{"formula": "MgO", "sg": "Fm-3m", "case": "Zn on Mg's site, neutral", "xc": "HSE06 hybrid DFT", "Zn–O distance to the 6 nearest O neighbors [Å]": 2.13, "stretching force constant between zinc and each of its 6 nearest oxygen atoms [eV/Å²]": 1.5}
{"formula": "ZnInGaO4", "sg": "R3m, #160", "case": "site disorder neglected", "xc": "r2SCAN meta-GGA", "d(Zn–O) to the closest O atom [Å]": 1.97, "bond-stretching force constant k between Zn and its nearest O neighbor [eV/Å²]": 5.5, "interatomic distance r between Zn and its 2nd–4th closest O atoms [Å]": 2.00, "k_stretch(Zn–O) for the 2nd–4th closest O atoms to Zn [eV/Å²]": 4.9, "distance between Zn and its 5th closest O neighbour [Å]": 2.52, "spring constant along the line from zinc to the 5th closest oxygen atom [eV/Å²]": -0.7}
{"formula": "corundum-type Ga2O3", "case": "zinc dopant on a gallium site, q = -1", "xc": "DFT (PBEsol)", "Zn–O distance to the 3 nearest O neighbors [Å]": 1.98, "stretching force constant between zinc and each of its 3 nearest oxygen atoms [eV/Å²]": 5.5, "interatomic distance r between Zn and its 4th–6th closest O atoms [Å]": 2.22, "k_stretch(Zn–O) for the 4th–6th nearest O [eV/Å²]": 0.5}
{"formula": "wurtzite BeO", "sg": "P63mc", "case": "Zn on Be's site, charge -2", "xc": "HSE06 hybrid DFT", "distance between Zn and its 4th closest O neighbour [Å]": 2.42, "spring constant along the line from zinc to the 4th closest oxygen atom [eV/Å²]": 2.1}